DFT results

When 2H-AgAlO2 (-1% (0001) biaxial strain) is calculated with PET-OMAD-S (machine-learned potential), the strain energy Es is 2.525 meV per atom and the average in-plane stress (tensile positive) is -3.769 GPa.
We ran r2SCAN+D3(BJ)-ATM on Cu2CdSiS2Te2 (space group C2) (+1% axial strain in the [001] direction) and found that its strain energy Es is 0.349 meV per atom and its applied uniaxial stress (σ > 0 for tension) is 0.492 GPa.
We ran MS2 on Ga3Al2BAs6 (space group P3m1) (-0.8% (0001) biaxial strain) and found that its strain energy Es is 1.573 meV per atom and its average in-plane stress (tensile positive) is -1.447 GPa.
We ran PBEsol+D3(BJ) on MgLaCuP2 (space group P3m1) (-1.6% (11-20) biaxial strain) and found that its strain energy Es is 5.687 meV per atom and its average in-plane stress (tensile positive) is -2.983 GPa.
When Ga3P2As (space group P3m1) (+3% (0001) biaxial strain) is calculated with r2SCAN, the strain energy Es is 21.03 meV per atom and the average in-plane stress (tensile positive) is 5.192 GPa.
We ran r2SCAN on Zn3MoO6 (space group R3) (+2% biaxial strain in the (0001) plane, other dimensions held) and found that its strain energy Es is 6.031 meV per atom and its average in-plane stress (tensile positive) is 3.741 GPa.
We ran r2SCAN on RbBrF2 (space group P6_3/mmc) ([0001], [1-100] shear strain component = +0.75%) and found that its strain energy Es is -0.007 meV per atom and its τ is -0.010 GPa.
We ran PBEsol on SrMg2Bi2 (space group I4/mmm) (+1% biaxial strain in the (001) plane) and found that its strain energy Es is 1.372 meV per atom and its average in-plane stress (tensile positive) is 0.716 GPa.
We ran LDA on HgZn3S2Se2 (space group Pm) (+3% axial strain in the [100] direction) and found that its strain energy Es is 6.613 meV per atom and its applied uniaxial stress (σ > 0 for tension) is 3.262 GPa.
When HfSnO4 (space group Cmmm) (-1.5% biaxial strain in the (100) plane) is calculated with PBEsol, the strain energy Es is 9.860 meV per atom and the average in-plane stress (tensile positive) is -8.564 GPa.
When ordered AlAs0.5Sb0.5 (space group P3m1) (+0.5% (0001) biaxial strain) is calculated with r2SCAN+rVV10, the strain energy Es is 0.575 meV per atom and the average in-plane stress (tensile positive) is 0.722 GPa.
When CaAgZnSi2 (space group I-4m2) (+3% (001) biaxial strain) is calculated with PBEsol (remark: doubtful), the strain energy Es is 13.96 meV per atom.
When TaCo2Al (space group Fm-3m) (-0.75% (001) biaxial strain) is calculated with SevenNet-0 (machine-learned potential), the strain energy Es is -0.209 meV per atom and the average in-plane stress (tensile positive) is 0.374 GPa.
When MgSe (space group R3m) (-0.8% axial strain in the [1-100] direction) is calculated with r2SCAN, the strain energy Es is 0.304 meV per atom and the applied uniaxial stress (σ > 0 for tension) is -0.392 GPa.
We ran GFN1-xTB (tight binding) on ordered Sn0.5Ge0.5 (space group Imm2) ([010], [100] shear strain component = +2.25%) and found that its strain energy Es is 0.921 meV per atom and its τ is 0.463 GPa.
When ordered CaSe0.25Te0.75 (space group Cmmm) (+3% axial strain in the [010] direction) is calculated with r2SCAN, the strain energy Es is 6.895 meV per atom and the applied uniaxial stress (σ > 0 for tension) is 2.253 GPa.
When Ga3Al2Bi3Sb2 (space group C2) (+1.6% (001) biaxial strain) is calculated with SevenNet-l3i5 (machine-learned potential), the strain energy Es is 2.685 meV per atom and the average in-plane stress (tensile positive) is 0.833 GPa.
We ran PBEsol on Zn2CdHgS3Se (space group Amm2) (+1.5% (100) biaxial strain) and found that its strain energy Es is 3.516 meV per atom and its average in-plane stress (tensile positive) is 1.649 GPa.
We ran mBEEF on ZnTe ([001], [110] shear strain component = +6.75%) and found that its strain energy Es is 14.00 meV per atom and its τ is 2.295 GPa.
We ran EAM (force field) on W2Co3Al (space group Cmmm) (-2.4% (001) biaxial strain) (remark: doubtful: it relaxed to a cell whose proportions differ from the given one's by over 8%) and found that its strain energy Es is 7.834 meV per atom and its average in-plane stress (tensile positive) is -3.785 GPa.
When P2Se (space group P21/m) (+0.75% biaxial strain in the (001) plane) is calculated with r2SCAN+D3(BJ), the strain energy Es is 0.995 meV per atom and the average in-plane stress (tensile positive) is 0.984 GPa.
When Rh2O3(II)-type In2O3 ((010) in-plane biaxial strain of +3%, no out-of-plane cell relaxation) is calculated with PBEsol, the strain energy Es is 24.83 meV per atom and the average in-plane stress (tensile positive) is 9.960 GPa.
When Sb2Se2Te (space group R3m) (-1% uniaxial strain along [0001]) is calculated with r2SCAN+D3(BJ), the strain energy Es is 0.290 meV per atom and the applied uniaxial stress (σ > 0 for tension) is -0.324 GPa.
When normal spinel MgAl2O4 (-3% (110) biaxial strain) is calculated with rigid-ion Morse (force field), the strain energy Es is 19.26 meV per atom and the average in-plane stress (tensile positive) is -10.84 GPa.
We ran PET-MAD-S 1.6+D3(BJ) (machine-learned potential) on Ba2CN2Br2 (space group C2/m) (-0.5% (001) biaxial strain) and found that its strain energy Es is 0.204 meV per atom and its average in-plane stress (tensile positive) is -0.238 GPa.
We ran r2SCAN+SOC on Ag3AuSe2 (space group R32) (-2% axial strain in the [11-20] direction) and found that its strain energy Es is 0.612 meV per atom and its applied uniaxial stress (σ > 0 for tension) is -0.429 GPa.
We ran PET-OMat-S+D3(BJ) (machine-learned potential) on InGaS3 (space group Cmc2_1) (+0.75% (010) biaxial strain) and found that its strain energy Es is 1.006 meV per atom and its average in-plane stress (tensile positive) is 0.951 GPa.
When Ta2O5 (space group C2/m) ((100) in-plane biaxial strain of +2%, no out-of-plane cell relaxation) is calculated with AM05, the strain energy Es is 8.735 meV per atom and the average in-plane stress (tensile positive) is 3.766 GPa.
When WPtAg (space group P4/nmm) (+2.4% (001) biaxial strain) is calculated with PET-OMat-S (machine-learned potential), the strain energy Es is 16.90 meV per atom and the average in-plane stress (tensile positive) is 6.611 GPa.
We ran PBEsol on MgO (+1.5% axial strain in the [111] direction) and found that its strain energy Es is 2.139 meV per atom and its applied uniaxial stress (σ > 0 for tension) is 4.954 GPa.
We ran r2SCAN on Mg2HgZn5Se8 (space group P3m1) (uniaxial [11-20] strain of +3%, laterally clamped) and found that its strain energy Es is 5.884 meV per atom and its applied uniaxial stress (σ > 0 for tension) is 2.514 GPa.
We ran PET-MAD-S 1.6+D3(BJ) (machine-learned potential) on Ba2ZnH6 (space group P-3m1) (-1.2% biaxial strain in the (0001) plane) and found that its strain energy Es is 1.388 meV per atom and its average in-plane stress (tensile positive) is -1.448 GPa.